{"compound": "solid Cr(C11H11)2 (C11H11 has SMILES Cc1ccc(C)[c-]2cccc12)", "system": "molecular crystal, space group Cc, 4 formula units per primitive cell", "method": "rev-vdW-DF2", "remark": "this method missed its lab check on differences between like compounds; this functional's sublimation energies depend on the pseudopotentials", "static sublimation energy without vibrational contributions [kJ/mol]": 126.7, "Δ_subH at 298 K (approximated by static Δ_subE − 2RT) [kJ/mol]": 121.7, "static sublimation energy without molecular relaxation [kJ/mol]": 129.1, "energy change upon gas-phase geometry optimization of a molecule extracted from the crystal [kJ/mol]": -2.4}